Calculated properties

When an O atom (bonded to 3 In at 2.04 to 2.10 Å) in a-In-Ga-O (cation ratio In:Ga = 1:1) (sample 6, generated by quenching, no defect introduced) is calculated with LAK on r2SCAN geometries (remark: such values missed their lab check; a learned potential made the glass), the ¹⁷O quadrupolar coupling constant C_Q is 4.65 MHz.
We ran DFT-r2SCAN on a Zn atom (bonded to 3 O; to 4 O without the defect; 2.27 Å from the defect) at an O vacancy (charge 0; the missing O was bonded to 1 In and 3 Zn; nearest metals Zn at 1.9 Å, In at 2.2 Å, Zn at 2.3 Å, Zn at 2.3 Å and In at 3.3 Å) in amorphous In-Zn oxide (In:Zn = 2:1) (remark: not checked against measurements; a learned potential made the glass; includes a lasting rearrangement of the glass; with the core hole its sign may differ) and found that its initial-state Zn 1s core-level binding energy shift relative to the Zn average in the defect-free film is 0.21 eV and its initial-state contribution to the Zn 1s binding energy shift, referenced to the same atom with no defect present is 0.76 eV.
When Ga–Sb bond scission in GaCl2(H2O)-SbH2, a molecular model of GaSb, via acidic hydrolysis with H3O⁺ in water (3 extra explicit H2O, [etchant] = 1 M, hydrolysis pathway) is calculated with ωB97M-V/SMD//B3LYP-D4 (remark: this method missed its lab check; the vibrations don't confirm a saddle; includes the metal's uptake of water; the metal may hold too few waters), the Gibbs energy of the Ga–Sb cleavage transition state (TS2) at 25 °C measured from the reactants at infinite separation is 45.1 kJ/mol.
We ran ωB97M-V/SMD//B3LYP-D4 on the transition state in the aqueous cleavage of the Si-O bond of Si(CH=CH2)(CH3)2-OSiH3 (a cluster model of a silylated oxide or low-k film) by HF with H3O⁺ (3 further explicit waters, etchant at 1 mol/L, its parts already together, direct path with no adduct; at this point: Si-F forms, Si-O breaks and 3 H transfers) and found that its Wiberg index of the scissile Si–O bond to the leaving group is 0.44, its IAO charge on the central Si atom is 1.50 e, its IAO atomic charge on the departing O atom is -0.85 e and its Wiberg index for the partially formed Si-F bond is 0.20.
When an extra Rh atom in amorphous sp²-bonded BN (q = +2, ensemble mean over amorphous models, lowest-energy site in each) is calculated with DFT-r2SCAN (remark: the glass is a bond-switching model), the net atomic charge of Rh from Bader analysis is 0.77 e and the M_tot is 1 μB.
We ran rev-vdW-DF2 on the reaction CH3N(CH)CHC(CH2)O* → CH3NCHC(CH2)O* + CH* on Ni/Si-terminated NiSi(010) (axes b < a < c) (remark: this method missed its lab check) and found that its energy barrier for the surface reaction from the adsorbed initial state is 1.17 eV.
When the band of the C-C stretch of CH bonded to two C and Ru (mixed with the bend of CH bonded to two C and Ru; C-C stretch of CH2 bonded to two C; the higher in wavenumber of 2 such; one mode per cell) at the reacting site before the step O-Ru(EtCp)* + N2H4 → O-Ru(NHNH2)* + EtCpH (earlier: Ru(EtCp)(dmpd) binds at O-H and loses dmpd as Hdmpd; dmpd = 2,4-dimethylpentadienyl) on OH-terminated α-cristobalite SiO2(101) with 4.9 single Si-OH groups per nm² (simulation cell of 1.6 nm²) is calculated with DFT-PBEsol (remark: another conformer than in r2SCAN+rVV10), the bond length averaged over the stretching bonds is 1.442 Å.
When a reaction intermediate along the gas-phase insertion pathway from MoI4 and SiF2 to Mo(SiF2I)I3 (triplet, with both the old and the new bonds, off the path) is calculated with r2SCAN-D4//ωB97X-D3(BJ) (remark: not checked against measurements), the enthalpy relative to the separated reactants at 298 K is -82.6 kJ/mol.
We ran r2SCAN+rVV10//rev-vdW-DF2 on CH3CHOH adsorbed on Ru(0001) precovered with 1.9 (MeCp) per nm² (1.59 nm² cell) (remark: the same calculation in rev-vdW-DF2 missed its lab check on clean surfaces) and found that its E_f [CH4(g)/H2O(g)/H2(g) reference] is 1.42 eV.
We ran DD-RSH-CAM on a substitutional Rh impurity at the Mg site (Rh_Mg) in ordered Mg0.5Zn0.5O (space group #26) (ordered phase of the alloy) and found that its r_min(Rh–O), charge state q = 0 is 2.12 Å, its Rh displacement from the ideal lattice site, charge state 0 is 0.01 Å, its r_min(Rh–O), charge state q = -1 is 2.23 Å and its Rh displacement from the ideal lattice site, charge state -1 is 0.38 Å.
When the reaction Rh(Me-amd)(CO)2* → Rh(Me-amd)(CO)* + CO* on Rh(111) precovered with 11.4 Al per nm² (1.57 nm² cell, Me-amd: N,N'-dimethylacetamidinate) is calculated with r2SCAN+rVV10//rev-vdW-DF2 (remark: the same calculation in rev-vdW-DF2 missed its lab check on clean surfaces' barriers; the layer has a lower arrangement that the search missed; the barrier may be far too high, as the path may not begin at the reactant's lowest pose; the surface itself rearranges; the search may have missed a lower arrangement of the layer; only an estimate, as no saddle converged; the slab's lower magnetic state isn't used; it binds differently on the clean surface), the transition-state destabilisation relative to the clean surface, both energies referenced to the gas (positive = less stable) is 0.17 eV.
When an O atom (bonded to 2 H, and to 2 Hf of the surface; donating an H bond to O) of intact adsorbed H2O on bare monoclinic HfO2(001) (coverage 0.95 per nm²) is calculated with r2SCAN on r2SCAN+rVV10 geometries (remark: the surface is metastable, as it has a lower form; at best metastable, as a reacted form is lower), the ground-state Bader charge of O is -1.38 e, the Bader charge of O with the core hole (hole charge included) is -0.89 e and the gain in QTAIM electron population of the adsorbate due to the core hole (exaggerates the charge transfer) is 0.26.
We ran PBEsol (partly with r2SCAN force constants) + T-matrix and Boltzmann transport on a substitutional Mn impurity at the Zn site (Mn_Zn) in B4 ZnO (1×10^20 uncharged defects per cm³, each with 5 unpaired electrons) (remark: the same calculation in r2SCAN missed its lab check; leaves out scattering by the defect's spin or reorientation; the longest shear waves are probably too slow) and found that its mean phonon-defect scattering rate τ⁻¹ at 0.5 THz from the mass perturbation V_M alone is 0.00032 ns⁻¹ and its mean phonon-defect scattering rate τ⁻¹ at 1 THz from the mass perturbation V_M alone is 0.0049 ns⁻¹.
We ran DFT-HSE06 on a substitutional Fe impurity at the Pb site (Fe_Pb) in tetragonal PbTiO3 (using elemental reference phases for the atomic chemical potentials) (remark: a hybrid suits this metal reservoir poorly; not checked against measurements) and found that its E_f(q = +1, E_F = E_VBM) is -1.65 eV and its E_f(q = -2, E_F = E_VBM) is 5.50 eV.
When an O vacancy near the interface of Al2SiO5 on GaN(0001) (1.1 Å into the amorphous Al2SiO5 from interface 2, the N face, (000-1), of GaN against Al2SiO5, at a site bonded to 2 Al + 1 Si) is calculated with DFT-r2SCAN (remark: one site in one model; one charge is only metastable; a lower structure may be missing; the same calculation in HSE06 missed its lab check), the E_t − E_v (+2/+1), GaN is 2.43 eV.
We ran G0W0@ωB97X-D3(BJ)//ωB97X-D3(BJ) on gaseous AlCl(NH2)2 (name: diamidochloroaluminium) (remark: not checked against measurements) and found that its binding energy of occupied level 8, counted from the highest, with levels of like energy grouped is 16.7 eV, its binding energy of occupied level 9, counted from the highest, with levels of like energy grouped is 24.7 eV and its binding energy of occupied level 10, counted from the highest, with levels of like energy grouped is 26.4 eV.
We ran r2SCAN ΔSCF on r2SCAN+rVV10 geometries on a Si atom (in SiH; bonded to H, and to 3 Pd of the surface) of reacted SiH4 (split into SiH (on Pd) and 3 × H (on Pd)) on clean Pd(111) (surface coverage 0.95 nm⁻²) (remark: its lab check passed, but had no case like this; other products may be lower) and found that its E_B(Si 2p3/2) (E_F = 0, calibrated to one experimental line) is 99.45 eV.
When the Y-vacancy pair (Y_Al–V_Al) in w-AlN (charge 0, spin 3/2, about Cs symmetry, nucleus: Al with 4 N at 1.82 to 1.89 Å, 3.19 Å from the atom with the most spin, mean of 2 alike) is calculated with DFT-HSE06, the quadrupole coupling constant C_Q(²⁷Al) is 4.29 MHz, the EFG asymmetry parameter η is 0.65, the net unpaired spin inside the atomic Voronoi polyhedron is 0.001 electrons, the atomic s spin population ρ_s (PAW sphere) is -0.003 electrons, the p-projected spin magnetization within the atom's PAW sphere is -0.005 electrons and the integrated d spin density inside the atomic PAW sphere is 0.005 electrons.
We ran harmonic transition-state theory on optB88-vdW//rev-vdW-DF2 on MoOCl4(ads) → MoCl4(ads) + O(ads) on Mo(110) at a CO precoverage of 5.3 nm⁻² (A = 1.12 nm²) (remark: the same calculation in rev-vdW-DF2 missed its lab check on clean surfaces' barriers; the saddle has no imaginary mode on a rigid slab; the layer rearranges into a higher form than its reference, and a lower one may exist; any barrier to entering the layer is left out; may be too fast, as any rise to the separated fragments isn't counted; further bonds break past the saddle) and found that its log10 of the probability of reaction per impinging gas molecule at 300 °C, provided the layer does not block it is 0.0.
When the band of the rock of CH3 bonded to Si (mixed with the antisymmetric Si-C stretch of CH3 bonded to Si; the 2nd highest in wavenumber of 4 such; one mode per cell) at the reacting site after the step SiMe3Cl → SiMe3* + Cl* on bare α-Al2O3(0001) (1.4 nm² cell) is calculated with r2SCAN+rVV10 (remark: not checked against measurements; other bonds also changed, which the equation doesn't show; the product may have lower forms), the absolute IR intensity A per cell (E-field perpendicular to the surface) is 0.7 km/mol.
We ran LAK on r2SCAN geometries on an O atom (bonded to 1 In and 2 Ga at 1.84 to 2.15 Å) in amorphous In-Ga-Zn oxide (In:Ga:Zn = 1:2:1) (defect-free, quenched sample 6) (remark: such values missed their lab check; a learned potential made the glass) and found that its ¹⁷O quadrupolar coupling constant C_Q is 3.87 MHz.
When the reaction H(g) + H* → H2(g) (abstraction by a radical) at a surface C atom on H-covered diamond(110) (1.07 nm² cell) is calculated with HSE06-D3(BJ)//r2SCAN+rVV10 (remark: not checked against measurements), the energy of adsorption before reaction, with negative values for bound states is 0.01 eV, the E(separated products) − E(separated reactants) is -0.26 eV, the energy change from separated reactants to products still adsorbed on the surface is -0.35 eV and the E_des of the gaseous product is 0.09 eV.
We ran DFT-r2SCAN on RuSi (space group #221) (isotropic in-plane tensile strain, (100) orientation, out-of-plane lattice spacing optimized) (remark: past the first instability in r2SCAN) and found that its volumetric strain under a biaxial strain of 8% is 12.9 %, its volumetric strain under a biaxial strain of 10% is 16.3 %, its volumetric strain under a biaxial strain of 12% is 19.7 %, its volumetric strain under a biaxial strain of 14% is 22.5 % and its volumetric strain under a biaxial strain of 16% is 24.4 %.
We ran DFT-HSE06 on the Sr-vacancy pair (Sr_Zr–V_O) in baddeleyite (ZrO2) (charge -1, spin 1/2, on the O site with 3 Zr at a mean 2.09 Å, about C1 symmetry, nucleus: O with 4 Zr at 2.17 to 2.30 Å, 2.18 Å from the atom with the most spin) and found that its oxygen-17 hyperfine interaction tensor eigenvalue closest to zero is -21.0 MHz, its intermediate-magnitude principal value of the ¹⁷O hyperfine tensor is -21.1 MHz, its ¹⁷O HFC principal value A_ii (greatest in magnitude) is -27.4 MHz and its core correction A_1c to the ¹⁷O Fermi-contact hyperfine coupling is 1.27 MHz.